Calculated properties

Sn2AsS (R-3m), -2.4% uniaxial strain along [11-20] by r2SCAN => volume 23.7 Å³/atom
tetragonal BaCa3Sr2 (P4/mmm) by mBEEF => theoretical band gap 0.00 eV
cubic C2N4Si (Pn-3m), under an applied pressure of 2 GPa by PBEsol => lowest optical phonon at the zone centre (negative if imaginary) -108.9 cm⁻¹, mean electronic relative permittivity 2.618, long-wavelength refractive index (mean over directions) 1.618, birefringence (extraordinary less ordinary index) 0.000
orthorhombic Mg2NbO3 (Immm), cell parameters taken from Mg2VO3 by HSE06 => theoretical band gap 0.00 eV
trigonal HgMn3Se2Te2 (P3m1) by r2SCAN (remark: not the ground state) => largest spin moment on one atom 4.580 μB
monoclinic F6SbTl (C2/m), +0.5% equibiaxial strain in (001) by PBEsol => lattice constant a 8.392 Å, lattice constant b 7.028 Å, lattice constant c 5.814 Å, density 4.661 g/cm³, mean distance to the nearest neighbour 2.020 Å, shortest distance from Sb to its first shell of neighbours 1.905 Å
rhombohedral LiRhTe2 (R-3m) by HSE06 => theoretical smallest direct gap 1.382 eV
rhombohedral Pb3S8Sn (R-3) by PET-OMat-S (machine-learned potential) => bulk modulus 39 GPa
tetragonal Ru3Ta2Ti (P4/mmm) by HSEsol => theoretical band gap 0.00 eV
PbSn5Se6 (C2/m) by SOGGA11 => volume 26.1 Å³/atom
monoclinic InLaN3Sc (P2/m) by PBEsol => hole mass (harmonic mean over directions) 0.545 m_e, shear modulus (Hill average) 72.97 GPa, Young's modulus (Hill average) 189.2 GPa, Poisson's ratio (Hill average) 0.296, longitudinal speed of sound in a polycrystal 6.127 km/s
monoclinic Hg3Te4Zn (Pm), -2.4% strain applied along the [100] axis by r2SCAN => lattice constant a 7.320 Å, lattice constant b 4.580 Å, lattice constant c 7.944 Å, density 7.342 g/cm³, mean distance to the nearest neighbour 2.737 Å, shortest distance from Te to its first shell of neighbours 2.640 Å
monoclinic Al2MoW (Pm), cell parameters taken from WMoNi2 by PBEsol (remark: doubtful) => mean Fermi velocity 5.262 10⁵ m/s
orthorhombic C2NiSc (Amm2) by HSE06 => transverse speed of sound in a polycrystal 4.656 km/s, elastic Debye temperature 703.2 K
CsLiSe (P42/mmc) by r2SCAN => hole mass (harmonic mean over directions) 1.832 m_e
rhombohedral AsHgISr (R-3m) by r²SCAN+D3(BJ) (remark: without LO-TO splitting) => highest zone-center phonon frequency 170 cm-1
tetragonal Cd3SSe2 (I-4m2) by PBEsol+D3(BJ) => formation energy -0.54 eV/atom
antimonselite (Sb2Se3), -3% equibiaxial strain in (010) by HSE06+D3 => theoretical band gap 1.23 eV; vs measured: unstrained Sb2Se3 (orthorhombic, Pnma): band gap 1.2 eV (0 K, approximate)
tetragonal LaO6TaZr (P42nm) by ωB97X => theoretical smallest direct gap 9.999 eV
tetragonal AgO2Sr (P4/mmm), +0.8% strain applied along the [001] axis by LDA (remark: without LO-TO splitting) => highest zone-center phonon frequency 598 cm-1
trigonal Au9Nb2Ti (P-3m1) by r2SCAN => volume 17.9 Å³/atom
Mn2FeAl3 (P4/mmm), +6.75% shear strain between [001] and [110] by PBEsol => density of states within about 0.2 eV of the Fermi level 0.724 states/eV per atom, spin polarisation near the Fermi level -45.60 %, largest spin moment on one atom 2.029 μB, energy relative to the unstrained cell 24.58 meV/atom, shear stress 9.594 GPa
monoclinic Br2Cs2I4NaRh (C2/m) by DD-r²SCANH => theoretical band gap 3.23 eV
Ca6SnPbNF (F-43m) by PBEsol => formation energy -1.31 eV/atom
cubic TiW (Fd-3m) by LDA => formation energy -0.07 eV/atom
orthorhombic CCrN2Nb2 (Immm), +3% equibiaxial strain in (010) by PBEsol+DMFT => largest lasting moment of a d shell in the paramagnet 2.376 μB, largest instantaneous moment of a d shell 2.824 μB
TaCrSiC3 (P3m1) by PBEsol => lowest optical phonon at the zone centre (negative if imaginary) 88.94 cm⁻¹
tetragonal Mo3V (P4/mmm) by vdW-DF3-opt2 => volume 14.9 Å³/atom
hexagonal AuPbPr (P63mc) by r2SCAN (remark: doubtful: the cell isn't fully relaxed) => net magnetic moment 0.73 μB/atom
monoclinic Cl2HgO2Sn2 (C2/m) by rVV10 => hole mass (harmonic mean over directions) 1.121 m_e
rhombohedral Be2Se5Zn3 (R3m) by PBEsol => volume 20.2 Å³/atom
monoclinic HfO8Sn3 (C2/m) by LDA => theoretical smallest direct gap 2.131 eV